Computed values

Q: What does HSE06 with spin–orbit coupling give for InAlAs (In content 87.5%)/InP, (001) orientation, at the in-plane lattice constant of InP?
A: The conduction-band offset (InP minus In$_{0.875}$Al$_{0.125}$As) is 0.295 eV, the valence-band offset (In$_{0.875}$Al$_{0.125}$As minus InP) is 0.490 eV, the calculated bandgap of In$_{0.875}$Al$_{0.125}$As is 0.600 eV and the calculated bandgap of InP is 1.38 eV.

Q: What does HSE06 with spin–orbit coupling give for ZnTe/ZnMgTe (Zn content 37.5%), (001) orientation, at the in-plane lattice constant of GaSb?
A: The conduction-band offset (Zn$_{0.375}$Mg$_{0.625}$Te minus ZnTe) is 0.152 eV, the valence-band offset (ZnTe minus Zn$_{0.375}$Mg$_{0.625}$Te) is 0.423 eV, the calculated bandgap of ZnTe is 1.96 eV and the calculated bandgap of Zn$_{0.375}$Mg$_{0.625}$Te is 2.53 eV.

Q: What does a dielectric-dependent hybrid with spin–orbit coupling give for SrSnO$_{3}$/PbHfO$_{3}$, (001) orientation, at the in-plane lattice constant of SrSnO$_{3}$ (remark: this method failed a lab check: barrier for electrons)?
A: The conduction-band offset (PbHfO$_{3}$ minus SrSnO$_{3}$) is 0.614 eV.

Task: estimate the HSE06 with spin–orbit coupling result for InGaAs (In content 31.25%)/InAlAs (In content 18.75%), (001) orientation, at the in-plane lattice constant of GaAs.
Answer: conduction-band offset (In$_{0.1875}$Al$_{0.8125}$As minus In$_{0.3125}$Ga$_{0.6875}$As) 0.462 eV, valence-band offset (In$_{0.3125}$Ga$_{0.6875}$As minus In$_{0.1875}$Al$_{0.8125}$As) 0.507 eV, calculated bandgap of In$_{0.3125}$Ga$_{0.6875}$As 0.878 eV and calculated bandgap of In$_{0.1875}$Al$_{0.8125}$As 1.85 eV

Q: What does HSE06 with spin–orbit coupling give for ZnO/MgZnO (Mg content 25%), (10$\bar{1}$0) orientation, at the in-plane lattice constant of GaN?
A: The conduction-band offset (Mg$_{0.25}$Zn$_{0.75}$O minus ZnO) is 0.321 eV, the calculated bandgap of ZnO is 2.47 eV and the calculated bandgap of Mg$_{0.25}$Zn$_{0.75}$O is 3.03 eV.

Task: estimate the HSE06 with spin–orbit coupling result for In$_{0.875}$Al$_{0.125}$As$_{0.5625}$P$_{0.4375}$/In$_{0.4375}$Al$_{0.375}$Ga$_{0.1875}$As, (001) orientation, at the in-plane lattice constant of In$_{0.75}$Al$_{0.25}$As.
Answer: conduction-band offset (In$_{0.4375}$Al$_{0.375}$Ga$_{0.1875}$As minus In$_{0.875}$Al$_{0.125}$As$_{0.5625}$P$_{0.4375}$) 0.146 eV, valence-band offset (In$_{0.875}$Al$_{0.125}$As$_{0.5625}$P$_{0.4375}$ minus In$_{0.4375}$Al$_{0.375}$Ga$_{0.1875}$As) -0.110 eV, calculated bandgap of In$_{0.875}$Al$_{0.125}$As$_{0.5625}$P$_{0.4375}$ 0.967 eV and calculated bandgap of In$_{0.4375}$Al$_{0.375}$Ga$_{0.1875}$As 1.00 eV

Q: What does HSE06 with spin–orbit coupling give for ZnO/Mg0.1875Cd0.125Zn0.6875O on ZnO(10−10)?
A: The conduction-band offset (Mg$_{0.1875}$Cd$_{0.125}$Zn$_{0.6875}$O minus ZnO) is -0.0952 eV, the calculated bandgap of ZnO is 2.47 eV and the calculated bandgap of Mg$_{0.1875}$Cd$_{0.125}$Zn$_{0.6875}$O is 2.53 eV.

Task: estimate the HSE06 with spin–orbit coupling result for ZnO/Mg$_{0.125}$Cd$_{0.125}$Zn$_{0.75}$O, (10$\bar{1}$0) orientation, at the in-plane lattice constant of GaN.
Answer: conduction-band offset (Mg$_{0.125}$Cd$_{0.125}$Zn$_{0.75}$O minus ZnO) -0.107 eV, calculated bandgap of ZnO 2.47 eV and calculated bandgap of Mg$_{0.125}$Cd$_{0.125}$Zn$_{0.75}$O 2.41 eV

Task: estimate the HSE06 with spin–orbit coupling result for In0.125Ga0.875P/Al0.8125Ga0.1875As0.25P0.75 on GaP(001).
Answer: conduction-band offset (Al$_{0.8125}$Ga$_{0.1875}$As$_{0.25}$P$_{0.75}$ minus In$_{0.125}$Ga$_{0.875}$P) -0.437 eV, valence-band offset (In$_{0.125}$Ga$_{0.875}$P minus Al$_{0.8125}$Ga$_{0.1875}$As$_{0.25}$P$_{0.75}$) 0.313 eV, calculated bandgap of In$_{0.125}$Ga$_{0.875}$P 2.11 eV and calculated bandgap of Al$_{0.8125}$Ga$_{0.1875}$As$_{0.25}$P$_{0.75}$ 1.98 eV

Task: estimate the HSE06 with spin–orbit coupling result for Ge/SiGe (Ge content 25%), (001) orientation, at the in-plane lattice constant of Ge$_{0.96875}$Sn$_{0.03125}$.
Answer: conduction-band offset (Si$_{0.75}$Ge$_{0.25}$ minus Ge) -0.584 eV, valence-band offset (Ge minus Si$_{0.75}$Ge$_{0.25}$) 0.375 eV, calculated bandgap of Ge 0.665 eV and calculated bandgap of Si$_{0.75}$Ge$_{0.25}$ 0.456 eV

Q: What does HSE06 with spin–orbit coupling give for Al0.9375Ga0.0625As0.5625P0.4375/GaAs on GaAs(001)?
A: The conduction-band offset (GaAs minus Al$_{0.9375}$Ga$_{0.0625}$As$_{0.5625}$P$_{0.4375}$) is 0.0848 eV, the valence-band offset (Al$_{0.9375}$Ga$_{0.0625}$As$_{0.5625}$P$_{0.4375}$ minus GaAs) is -0.695 eV, the calculated bandgap of Al$_{0.9375}$Ga$_{0.0625}$As$_{0.5625}$P$_{0.4375}$ is 1.91 eV and the calculated bandgap of GaAs is 1.30 eV.

Task: estimate the HSE06 with spin–orbit coupling result for In0.4375Al0.125Ga0.4375P/GaAs on GaAs(110).
Answer: conduction-band offset (GaAs minus In$_{0.4375}$Al$_{0.125}$Ga$_{0.4375}$P) -0.279 eV, valence-band offset (In$_{0.4375}$Al$_{0.125}$Ga$_{0.4375}$P minus GaAs) -0.537 eV, calculated bandgap of In$_{0.4375}$Al$_{0.125}$Ga$_{0.4375}$P 2.12 eV and calculated bandgap of GaAs 1.30 eV

Q: What does a dielectric-dependent hybrid with spin–orbit coupling give for Sr$_{0.5}$Ca$_{0.5}$TiO$_{3}$/KTa$_{0.5}$Sb$_{0.5}$O$_{3}$, (001) orientation, at the in-plane lattice constant of KTa$_{0.5}$Sb$_{0.5}$O$_{3}$ (remark: this method failed a lab check: barrier for electrons)?
A: The conduction-band offset (KTa$_{0.5}$Sb$_{0.5}$O$_{3}$ minus Sr$_{0.5}$Ca$_{0.5}$TiO$_{3}$) is 0.682 eV.

Q: What does HSE06 with spin–orbit coupling give for In$_{0.625}$Ga$_{0.375}$As$_{0.9375}$P$_{0.0625}$/AlGaSb (Al content 87.5%), (001) orientation, at the in-plane lattice constant of GaSb?
A: The conduction-band offset (Al$_{0.875}$Ga$_{0.125}$Sb minus In$_{0.625}$Ga$_{0.375}$As$_{0.9375}$P$_{0.0625}$) is 1.29 eV, the valence-band offset (In$_{0.625}$Ga$_{0.375}$As$_{0.9375}$P$_{0.0625}$ minus Al$_{0.875}$Ga$_{0.125}$Sb) is -0.0771 eV, the calculated bandgap of In$_{0.625}$Ga$_{0.375}$As$_{0.9375}$P$_{0.0625}$ is 0.180 eV and the calculated bandgap of Al$_{0.875}$Ga$_{0.125}$Sb is 1.39 eV.

Q: What does HSE06 with spin–orbit coupling give for InGaP (In content 37.5%)/InAlP (In content 37.5%), (001) orientation, at the in-plane lattice constant of GaAs?
A: The conduction-band offset (In$_{0.375}$Al$_{0.625}$P minus In$_{0.375}$Ga$_{0.625}$P) is -0.162 eV, the valence-band offset (In$_{0.375}$Ga$_{0.625}$P minus In$_{0.375}$Al$_{0.625}$P) is 0.352 eV, the calculated bandgap of In$_{0.375}$Ga$_{0.625}$P is 1.95 eV and the calculated bandgap of In$_{0.375}$Al$_{0.625}$P is 2.14 eV.

Q: What does HSE06 with spin–orbit coupling give for InGaAs (In content 50%)/InAlAs (In content 43.75%), (001) orientation, at the in-plane lattice constant of InP?
A: The conduction-band offset (In$_{0.4375}$Al$_{0.5625}$As minus In$_{0.5}$Ga$_{0.5}$As) is 0.582 eV, the valence-band offset (In$_{0.5}$Ga$_{0.5}$As minus In$_{0.4375}$Al$_{0.5625}$As) is 0.294 eV, the calculated bandgap of In$_{0.5}$Ga$_{0.5}$As is 0.652 eV and the calculated bandgap of In$_{0.4375}$Al$_{0.5625}$As is 1.53 eV.

Q: What does HSE06 with spin–orbit coupling give for GaAs0.625P0.375/Al0.625Ga0.375As on GaAs(001)?
A: The conduction-band offset (Al$_{0.625}$Ga$_{0.375}$As minus GaAs$_{0.625}$P$_{0.375}$) is 0.0946 eV, the valence-band offset (GaAs$_{0.625}$P$_{0.375}$ minus Al$_{0.625}$Ga$_{0.375}$As) is 0.255 eV, the calculated bandgap of GaAs$_{0.625}$P$_{0.375}$ is 1.61 eV and the calculated bandgap of Al$_{0.625}$Ga$_{0.375}$As is 1.95 eV.

Q: What does HSE06 with spin–orbit coupling give for InAs/InAs0.375P0.1875Sb0.4375 on GaSb(001)?
A: The conduction-band offset (InAs$_{0.375}$P$_{0.1875}$Sb$_{0.4375}$ minus InAs) is 0.298 eV, the valence-band offset (InAs minus InAs$_{0.375}$P$_{0.1875}$Sb$_{0.4375}$) is -0.363 eV, the calculated bandgap of InAs is 0.263 eV and the calculated bandgap of InAs$_{0.375}$P$_{0.1875}$Sb$_{0.4375}$ is 0.198 eV.

Task: estimate the HSE06 with spin–orbit coupling result for SiGe (Ge content 28.125%)/SiSn (Sn content 12.5%), (001) orientation, at the in-plane lattice constant of Ge.
Answer: conduction-band offset (Si$_{0.875}$Sn$_{0.125}$ minus Si$_{0.71875}$Ge$_{0.28125}$) 0.0572 eV, valence-band offset (Si$_{0.71875}$Ge$_{0.28125}$ minus Si$_{0.875}$Sn$_{0.125}$) 0.0208 eV and calculated bandgap of Si$_{0.71875}$Ge$_{0.28125}$ 0.556 eV

Task: estimate the HSE06 with spin–orbit coupling result for InGaAs (In content 81.25%)/In$_{0.8125}$Ga$_{0.1875}$As$_{0.625}$P$_{0.375}$, (001) orientation, at the in-plane lattice constant of GaAs$_{0.125}$Sb$_{0.875}$.
Answer: conduction-band offset (In$_{0.8125}$Ga$_{0.1875}$As$_{0.625}$P$_{0.375}$ minus In$_{0.8125}$Ga$_{0.1875}$As) 0.175 eV, valence-band offset (In$_{0.8125}$Ga$_{0.1875}$As minus In$_{0.8125}$Ga$_{0.1875}$As$_{0.625}$P$_{0.375}$) 0.0741 eV, calculated bandgap of In$_{0.8125}$Ga$_{0.1875}$As 0.321 eV and calculated bandgap of In$_{0.8125}$Ga$_{0.1875}$As$_{0.625}$P$_{0.375}$ 0.570 eV

Task: estimate the HSE06 with spin–orbit coupling result for MgTe/InAs0.3125Sb0.6875 on CdS0.1875Te0.8125(110) (remark: a layer has next to no gap; this method failed a lab check: barrier for electrons).
Answer: conduction-band offset (InAs$_{0.3125}$Sb$_{0.6875}$ minus MgTe) -1.72 eV

Task: estimate the a dielectric-dependent hybrid with spin–orbit coupling result for β-Al$_{0.75}$In$_{0.5}$Ga$_{0.75}$O$_{3}$/β-Ga$_{2}$O$_{3}$, ($\bar{2}$01) orientation, at the in-plane lattice constant of β-Al$_{0.75}$In$_{0.5}$Ga$_{0.75}$O$_{3}$.
Answer: conduction-band offset (β-Ga$_{2}$O$_{3}$ minus β-Al$_{0.75}$In$_{0.5}$Ga$_{0.75}$O$_{3}$) -0.372 eV, calculated bandgap of β-Al$_{0.75}$In$_{0.5}$Ga$_{0.75}$O$_{3}$ 4.96 eV and calculated bandgap of β-Ga$_{2}$O$_{3}$ 4.78 eV

Task: estimate the HSE06 with spin–orbit coupling result for GaP/InGaP (In content 31.25%), (001) orientation, at the in-plane lattice constant of In$_{0.3125}$Ga$_{0.6875}$P.
Answer: conduction-band offset (In$_{0.3125}$Ga$_{0.6875}$P minus GaP) 0.228 eV, valence-band offset (GaP minus In$_{0.3125}$Ga$_{0.6875}$P) 0.0984 eV, calculated bandgap of GaP 1.81 eV and calculated bandgap of In$_{0.3125}$Ga$_{0.6875}$P 2.14 eV

Task: estimate the a dielectric-dependent hybrid with spin–orbit coupling result for Na$_{0.5}$Ag$_{0.5}$TaO$_{3}$/KTaO$_{3}$, (001) orientation, at the in-plane lattice constant of BaTiO$_{3}$ (remark: this method failed a lab check: barrier for electrons).
Answer: conduction-band offset (KTaO$_{3}$ minus Na$_{0.5}$Ag$_{0.5}$TaO$_{3}$) -0.266 eV